With Meep, on r²SCAN, we obtain for SnGe6Si [I-42m] (gap: own, wavelength: 365, period: 100, width: 30, height: 150) a wire-grid extinction ratio at 365 nm of 55.6 dB and a wire-grid transmittance at 365 nm of 56 %.
With Meep, on r²SCAN+U with the gap of HSE06, we obtain for Mn₂VO₆ [No. 136] a wire-grid extinction ratio at 365 nm of 10.9 dB and a wire-grid transmittance at 365 nm of 80 %.
With Meep, on r²SCAN, we obtain for CuGe₃Si [No. 166] a wire-grid extinction ratio at 365 nm of 47.2 dB and a wire-grid transmittance at 365 nm of 59 %.
With an index that was given by hand, we obtain for Bi₂SeS₂ [No. 62] (gap: HSE06, wavelength: 365, period: 100, width: 30, height: 150) (remark: with an index that was given by hand) a wire-grid extinction ratio at 365 nm of 58.4 dB, a wire-grid transmittance at 365 nm of 58 %, a film's refractive index n at 365 nm of 4.04 and a film's extinction coefficient k at 365 nm of 2.35.
Calculations on Hf₃CoRh₂Bi₃ [No. 44] with Meep, on r²SCAN with the gap of HSE06 yield a wire-grid extinction ratio at 365 nm of 54.9 dB and a wire-grid transmittance at 365 nm of 57 %.
Calculations on ScGe₂SbSe₅ [No. 156] with Meep, on r²SCAN+rVV10 with the gap of HSE06 yield a wire-grid extinction ratio at 365 nm of 38.7 dB and a wire-grid transmittance at 365 nm of 67 %.
Calculations on Y₃Ta₃OsIr₄PtSb₆ [No. 25] with Meep, on r²SCAN with the gap of HSE06 yield a wire-grid extinction ratio at 365 nm of 49.4 dB and a wire-grid transmittance at 365 nm of 60 %.
Calculations on Sc₂GeSe₄ [No. 166] (gap: G0W0, wavelength: 365, period: 100, width: 30, height: 150) with Meep, on r²SCAN+rVV10 with the gap of G₀W₀@r²SCAN yield a wire-grid extinction ratio at 365 nm of 36.1 dB and a wire-grid transmittance at 365 nm of 50 %.
Calculations on Hf₄Ti₂RhIr₅Bi₂Sb₄ [No. 115] (gap: G0W0, wavelength: 365, period: 100, width: 30, height: 150) with Meep, on r²SCAN with the gap of G₀W₀@r²SCAN yield a wire-grid extinction ratio at 365 nm of 49.3 dB and a wire-grid transmittance at 365 nm of 60 %.
Calculations on Sc₅InSn₃Se₁₂ [No. 156] with Meep, on r²SCAN+rVV10 with the gap of HSE06 yield a wire-grid extinction ratio at 365 nm of 57.5 dB and a wire-grid transmittance at 365 nm of 59 %.
With Meep, on r²SCAN, we obtain for Re₃B [No. 167] a wire-grid extinction ratio at 365 nm of 44.2 dB and a wire-grid transmittance at 365 nm of 62 %.
Calculations on CuPt₃O₄ [No. 65] with Meep, on r²SCAN+U yield a wire-grid extinction ratio at 365 nm of 17.4 dB and a wire-grid transmittance at 365 nm of 71 %.
Calculations on Sc₂NbVIr₄Sb₄ [No. 82] with Meep, on r²SCAN with the gap of HSE06 yield a wire-grid extinction ratio at 365 nm of 52.0 dB and a wire-grid transmittance at 365 nm of 56 %.
With Meep, on r²SCAN+U with the gap of HSE06, we obtain for Bi₂CoPdO₅ [No. 10] (gap: HSE06, wavelength: 365, period: 100, width: 30, height: 150) a wire-grid extinction ratio at 365 nm of 7.5 dB and a wire-grid transmittance at 365 nm of 84 %.
With Meep, on r²SCAN+rVV10 with the gap of HSE06, we obtain for Li3AgPb2Te4 [P3m1] (gap: HSE06, wavelength: 365, period: 100, width: 30, height: 100) a wire-grid extinction ratio at 365 nm of 36.3 dB and a wire-grid transmittance at 365 nm of 70 %.
With Meep, on r²SCAN, we obtain for TaPt2 [Cmcm] (gap: HSE06, wavelength: 365, period: 100, width: 30, height: 150) a wire-grid extinction ratio at 365 nm of 50.6 dB and a wire-grid transmittance at 365 nm of 54 %.
With Meep, on r²SCAN with the gap of HSE06, we obtain for Lu₅In₅Te₈Se₂ [No. 166] a wire-grid extinction ratio at 365 nm of 66.4 dB.
Calculations on MgMoN₂ [No. 194] with Meep, on r²SCAN with the gap of HSE06 yield a wire-grid extinction ratio at 365 nm of 22.2 dB and a wire-grid transmittance at 365 nm of 66 %.
With Meep, on r²SCAN+U with the gap of HSE06, we obtain for La₃Cu₂GaO₉ [No. 165] a wire-grid extinction ratio at 365 nm of 18.5 dB and a wire-grid transmittance at 365 nm of 63 %.
With Meep, on r²SCAN+rVV10, we obtain for Ba4InO [Cmcm] a wire-grid extinction ratio at 365 nm of 15.6 dB and a wire-grid transmittance at 365 nm of 61 %.
With Meep, on r²SCAN, we obtain for PaPtGa [No. 216] a wire-grid extinction ratio at 365 nm of 26.3 dB and a wire-grid transmittance at 365 nm of 65 %.
With Meep, on r²SCAN, we obtain for Ta2Os3IrZn2 [P4/mmm] a wire-grid extinction ratio at 365 nm of 45.0 dB and a wire-grid transmittance at 365 nm of 61 %.
Calculations on Pb₄Cu₂Se₅ [No. 164] with Meep, on r²SCAN with the gap of HSE06 yield a wire-grid extinction ratio at 365 nm of 48.5 dB and a wire-grid transmittance at 365 nm of 60 %.
Calculations on La2Te5 [Cmcm] with Meep, on r²SCAN+rVV10 yield a wire-grid extinction ratio at 365 nm of 22.0 dB and a wire-grid transmittance at 365 nm of 68 %.
Calculations on Pb₂V₃O₉ [No. 164] with Meep, on r²SCAN yield a wire-grid extinction ratio at 365 nm of 25.1 dB and a wire-grid transmittance at 365 nm of 65 %.
Calculations on W₃MoAl₄B₄ [No. 25] with Meep, on r²SCAN (remark: a lower bound) yield a wire-grid extinction ratio at 365 nm of 67.6 dB.
With Meep, on r²SCAN, we obtain for Ta2Ni4Pt [C2/m] a wire-grid extinction ratio at 365 nm of 41.4 dB and a wire-grid transmittance at 365 nm of 64 %.
Calculations on Al₂BiSb₂ [No. 156] (gap: HSE06, wavelength: 365, period: 100, width: 30, height: 150) with Meep, on r²SCAN yield a wire-grid extinction ratio at 365 nm of 38.0 dB and a wire-grid transmittance at 365 nm of 62 %.
Calculations on PbBi₆S₄ [No. 166] (gap: HSE06, wavelength: 365, period: 100, width: 30, height: 150) with an index that was given by hand (remark: with an index that was given by hand) yield a wire-grid extinction ratio at 365 nm of 61.3 dB, a wire-grid transmittance at 365 nm of 58 %, a film's refractive index n at 365 nm of 4.01 and a film's extinction coefficient k at 365 nm of 2.56.
Calculations on YCuO₃ [No. 62] with Meep, on r²SCAN+U with the gap of HSE06 yield a wire-grid extinction ratio at 365 nm of 18.2 dB and a wire-grid transmittance at 365 nm of 69 %.
With Meep, on r²SCAN+rVV10, we obtain for RhAsSe [Pmn21] a wire-grid extinction ratio at 365 nm of 43.6 dB and a wire-grid transmittance at 365 nm of 62 %.
With Meep, on r²SCAN+rVV10 with the gap of HSE06, we obtain for Ga2Te5 [I4/m] a wire-grid extinction ratio at 365 nm of 39.2 dB and a wire-grid transmittance at 365 nm of 64 %.